Crystal & Space group & Case & Method & Remark & Result \\
\hline
InGa2Al2As5 & I-4m2 & +1% biaxial strain in the (001) plane & PBE+D3(BJ) & - & harmonic mean of the directional hole effective masses 0.119 m_e; E$_{strained}$ − E$_{unstrained}$ 1.429 meV per atom; mean in-plane stress (negative in compression) 0.963 GPa \\
calcium titanium trioxide & No. 148 & - & GGA-PBEsol & doubtful & harmonic mean of the directional hole effective masses 2.052 m_e \\
antifluorite disodium selenide & No. 225 & ε$_{biax}$ = +2% in the (110) plane & GGA-PBEsol & doubtful & harmonic mean of the directional hole effective masses 0.741 m_e \\
ZrSSe & - & isolated sheet, in-plane strain: -1.6%, biaxial & vdW-DF-C09 & - & harmonic mean of the directional hole effective masses 0.186 m_e; E$_{strained}$ − E$_{unstrained}$ 5.974 meV per atom; average in-plane stress (tensile positive) -1.607 N/m \\
Mo3WSe8 & Pmm2 & - & DFT-LDA & - & harmonic mean of the directional hole effective masses 0.899 m_e \\
InAlN2 & P3m1 & - & GGA-PBEsol & - & harmonic mean of the directional hole effective masses 0.398 m_e \\
Li4SrN2 & I41/amd & - & GGA-PBEsol & - & harmonic mean of the directional hole effective masses 4.342 m_e \\
Bi$_2$GaSbTe$_6$ & - & isolated sheet, at the lattice parameters of Bi$_2$InSbTe$_6$ & GGA-PBE & - & harmonic mean of the directional hole effective masses 0.811 m_e \\
half-Heusler TaFeSb & - & ε$_{biax}$ = -1% in the (001) plane & GGA-PBEsol & - & harmonic mean of the directional hole effective masses 0.946 m_e; E$_{strained}$ − E$_{unstrained}$ 4.436 meV per atom; mean in-plane stress (negative in compression) -4.157 GPa \\
ordered MgSn$_{0.5}$Si$_{0.5}$N$_2$ & No. 82 & ε$_{biax}$ = +1.5% in the (100) plane & DFT-LDA & doubtful & harmonic mean of the directional hole effective masses 1.065 m_e \\
Ba$_2$SrTi$_3$O$_9$ & No. 6 & ε$_{biax}$ = -1.2% in the (001) plane & WC & - & harmonic mean of the directional hole effective masses 1.176 m_e \\
SrGeMoO$_6$ & No. 149 & - & r²SCAN & - & harmonic mean of the directional hole effective masses 2.560 m_e \\
beta-Zr$_2$N$_2$S & - & -1.5% uniaxial deformation along [1-100] & r²SCAN & - & harmonic mean of the directional hole effective masses 0.478 m_e; E$_{strained}$ − E$_{unstrained}$ 2.001 meV per atom; uniaxial tensile stress (negative in compression) -2.904 GPa \\
Sr2HfPbO6 & Fm-3m & - & revTPSS & - & harmonic mean of the directional hole effective masses 1.218 m_e \\
hafnium(IV) oxide & No. 29 & +1% uniaxial deformation along [100] & GGA-PBEsol & - & harmonic mean of the directional hole effective masses 1.979 m_e; E$_{strained}$ − E$_{unstrained}$ 1.033 meV per atom; uniaxial tensile stress (negative in compression) 3.276 GPa \\
clinoenstatite-type magnesium metagermanate & - & - & PBEsol+D3(BJ) & - & harmonic mean of the directional hole effective masses 1.944 m_e \\
ordered In$_{0.25}$Ga$_{0.5}$Al$_{0.25}$Sb & No. 8 & - & LAK & - & harmonic mean of the directional hole effective masses 0.143 m_e \\
ordered Al$_{0.5}$In$_{0.5}$GaZnO$_4$ & No. 6 & -1.5% axial strain along [100] at fixed cross-section & GGA-PBEsol & doubtful & harmonic mean of the directional hole effective masses 1.161 m_e \\
GeSi$_2$O$_6$ & No. 5 & ε$_{biax}$ = +1.5% in the (100) plane & AM05 & doubtful & harmonic mean of the directional hole effective masses 3.823 m_e \\
LiVS3 & R3c & - & GGA-PBEsol & - & harmonic mean of the directional hole effective masses 0.654 m_e \\
ordered Cd$_{0.5}$Zn$_{0.5}$Hf$_2$O$_5$ & No. 38 & - & GGA-PBEsol & doubtful & harmonic mean of the directional hole effective masses 2.371 m_e \\
Pb$_2$ScVO$_6$ & No. 38 & at the lattice parameters of Pb$_2$ScNbO$_6$ & GGA-PBEsol & - & harmonic mean of the directional hole effective masses 0.629 m_e; polycrystalline shear modulus in the Voigt-Reuss-Hill approximation 30.40 GPa; Hill Young's modulus E$_H$ 80.60 GPa; Poisson's ratio ν$_H$ in the Hill approximation 0.326; longitudinal wave speed c$_L$ in a polycrystal 4.001 km/s \\
titanium orthosilicate & No. 65 & - & GGA-PBEsol & - & harmonic mean of the directional hole effective masses 1.752 m_e; polycrystalline shear modulus in the Voigt-Reuss-Hill approximation 149.7 GPa; Hill Young's modulus E$_H$ 375.9 GPa; Poisson's ratio ν$_H$ in the Hill approximation 0.256; longitudinal wave speed c$_L$ in a polycrystal 10.36 km/s \\
Sc3BN4 & Pm & at 6 GPa & optB86b-vdW & - & harmonic mean of the directional hole effective masses 0.998 m_e \\